{"compound": "Nb2RuPtSn2", "space_group": "I-42d", "method": "r2SCAN", "rms displacement along one axis at 0 K (Nb) [Å]": 0.033, "rms displacement along one axis at 0 K (Ru) [Å]": 0.032, "rms displacement along one axis at 0 K (Pt) [Å]": 0.028, "rms displacement along one axis at 0 K (Sn) [Å]": 0.033}
{"compound": "monoclinic dysprosium tungstate", "space_group": "C2/c, No. 15", "method": "r2SCAN", "rms displacement along one axis at 0 K (Dy) [Å]": 0.031, "rms displacement along one axis at 0 K (W) [Å]": 0.030, "rms displacement along one axis at 0 K (O) [Å]": 0.058}
{"compound": "orthorhombic BiInS3", "space_group": "Pnma, No. 62", "method": "r2SCAN+rVV10", "rms displacement along one axis at 0 K (Bi) [Å]": 0.038, "rms displacement along one axis at 0 K (In) [Å]": 0.041, "rms displacement along one axis at 0 K (S) [Å]": 0.052}
{"compound": "monoclinic Li3Ca2USe6", "space_group": "C2/m, No. 12", "method": "r2SCAN", "rms displacement along one axis at 0 K (Li) [Å]": 0.119, "rms displacement along one axis at 0 K (Ca) [Å]": 0.053, "rms displacement along one axis at 0 K (U) [Å]": 0.031, "rms displacement along one axis at 0 K (Se) [Å]": 0.045}
{"compound": "ν-dysprosium borate", "space_group": "P-1, No. 2", "method": "r2SCAN", "rms displacement along one axis at 0 K (Dy) [Å]": 0.030, "rms displacement along one axis at 0 K (B) [Å]": 0.051, "rms displacement along one axis at 0 K (O) [Å]": 0.057}
{"compound": "rhombohedral Ca3Gd4O9", "space_group": "R3, No. 146", "method": "r2SCAN", "rms displacement along one axis at 0 K (Ca) [Å]": 0.051, "rms displacement along one axis at 0 K (Gd) [Å]": 0.032, "rms displacement along one axis at 0 K (O) [Å]": 0.064}
{"compound": "tetragonal Zr2RuPdSb2", "space_group": "I-42d, No. 122", "method": "r2SCAN", "rms displacement along one axis at 0 K (Zr) [Å]": 0.034, "rms displacement along one axis at 0 K (Ru) [Å]": 0.033, "rms displacement along one axis at 0 K (Pd) [Å]": 0.035, "rms displacement along one axis at 0 K (Sb) [Å]": 0.033}
{"compound": "KZnSb", "space_group": "P63/mmc", "method": "r2SCAN+rVV10", "rms displacement along one axis at 0 K (K) [Å]": 0.066, "rms displacement along one axis at 0 K (Zn) [Å]": 0.050, "rms displacement along one axis at 0 K (Sb) [Å]": 0.043}
{"compound": "rhombohedral dysprosium oxyfluoride", "method": "r2SCAN", "rms displacement along one axis at 0 K (Dy) [Å]": 0.029, "rms displacement along one axis at 0 K (O) [Å]": 0.052, "rms displacement along one axis at 0 K (F) [Å]": 0.058}
{"compound": "Li3Fe2(PO4)3", "space_group": "R-3", "method": "r2SCAN+U", "rms displacement along one axis at 0 K (Li) [Å]": 0.087, "rms displacement along one axis at 0 K (Fe) [Å]": 0.039, "rms displacement along one axis at 0 K (P) [Å]": 0.039, "rms displacement along one axis at 0 K (O) [Å]": 0.058}
{"compound": "orthorhombic Lu7YO12", "space_group": "I212121, No. 24", "method": "r2SCAN", "rms displacement along one axis at 0 K (Lu) [Å]": 0.029, "rms displacement along one axis at 0 K (Y) [Å]": 0.033, "rms displacement along one axis at 0 K (O) [Å]": 0.053}
{"compound": "chalcopyrite ZnSiP2", "space_group": "I-42d", "method": "r2SCAN", "rms displacement along one axis at 0 K (Zn) [Å]": 0.045, "rms displacement along one axis at 0 K (Si) [Å]": 0.047, "rms displacement along one axis at 0 K (P) [Å]": 0.047}
{"compound": "tetragonal BaNd2CoS5", "space_group": "I4/mcm, No. 140", "method": "r2SCAN", "rms displacement along one axis at 0 K (Ba) [Å]": 0.042, "rms displacement along one axis at 0 K (Nd) [Å]": 0.036, "rms displacement along one axis at 0 K (Co) [Å]": 0.044, "rms displacement along one axis at 0 K (S) [Å]": 0.055}
{"compound": "trigonal MgTiTeO6", "space_group": "P-31c, No. 163", "method": "r2SCAN", "rms displacement along one axis at 0 K (Mg) [Å]": 0.055, "rms displacement along one axis at 0 K (Ti) [Å]": 0.041, "rms displacement along one axis at 0 K (Te) [Å]": 0.030, "rms displacement along one axis at 0 K (O) [Å]": 0.053}
{"compound": "cubic GdNiBi", "space_group": "F-43m, No. 216", "method": "r2SCAN", "rms displacement along one axis at 0 K (Gd) [Å]": 0.033, "rms displacement along one axis at 0 K (Ni) [Å]": 0.046, "rms displacement along one axis at 0 K (Bi) [Å]": 0.031}
{"compound": "Mg2In2SeS4", "space_group": "P-3m1", "method": "r2SCAN+rVV10", "rms displacement along one axis at 0 K (Mg) [Å]": 0.062, "rms displacement along one axis at 0 K (In) [Å]": 0.042, "rms displacement along one axis at 0 K (Se) [Å]": 0.044, "rms displacement along one axis at 0 K (S) [Å]": 0.054}
{"compound": "tetragonal Nd2AlO3N", "space_group": "I4mm, No. 107", "method": "r2SCAN", "rms displacement along one axis at 0 K (Nd) [Å]": 0.031, "rms displacement along one axis at 0 K (Al) [Å]": 0.043, "rms displacement along one axis at 0 K (O) [Å]": 0.055, "rms displacement along one axis at 0 K (N) [Å]": 0.056}
{"compound": "orthorhombic lead tetraborate", "space_group": "Pmn21, No. 31", "method": "r2SCAN", "rms displacement along one axis at 0 K (Pb) [Å]": 0.034, "rms displacement along one axis at 0 K (B) [Å]": 0.048, "rms displacement along one axis at 0 K (O) [Å]": 0.049}
{"compound": "ZnGaON", "space_group": "Pmc21", "method": "r2SCAN", "rms displacement along one axis at 0 K (Zn) [Å]": 0.041, "rms displacement along one axis at 0 K (Ga) [Å]": 0.036, "rms displacement along one axis at 0 K (O) [Å]": 0.052, "rms displacement along one axis at 0 K (N) [Å]": 0.050}
{"compound": "tetragonal RuAl2", "space_group": "I4/mmm, No. 139", "method": "r2SCAN", "rms displacement along one axis at 0 K (Ru) [Å]": 0.031, "rms displacement along one axis at 0 K (Al) [Å]": 0.047}
{"compound": "monoclinic K2NaInCl6", "space_group": "P21/c, No. 14", "method": "r2SCAN+rVV10", "rms displacement along one axis at 0 K (K) [Å]": 0.071, "rms displacement along one axis at 0 K (Na) [Å]": 0.072, "rms displacement along one axis at 0 K (In) [Å]": 0.042, "rms displacement along one axis at 0 K (Cl) [Å]": 0.066}
{"compound": "Cu3Mo2O9", "space_group": "P-1", "method": "r2SCAN", "rms displacement along one axis at 0 K (Cu) [Å]": 0.045, "rms displacement along one axis at 0 K (Mo) [Å]": 0.037, "rms displacement along one axis at 0 K (O) [Å]": 0.066}
{"compound": "norsethite barium magnesium carbonate", "space_group": "R-3c, No. 167", "method": "r2SCAN", "rms displacement along one axis at 0 K (Ba) [Å]": 0.040, "rms displacement along one axis at 0 K (Mg) [Å]": 0.052, "rms displacement along one axis at 0 K (C) [Å]": 0.053, "rms displacement along one axis at 0 K (O) [Å]": 0.069}
{"compound": "trigonal ZnPtSbO6", "space_group": "P-31c, No. 163", "method": "r2SCAN", "rms displacement along one axis at 0 K (Zn) [Å]": 0.045, "rms displacement along one axis at 0 K (Pt) [Å]": 0.026, "rms displacement along one axis at 0 K (Sb) [Å]": 0.031, "rms displacement along one axis at 0 K (O) [Å]": 0.053}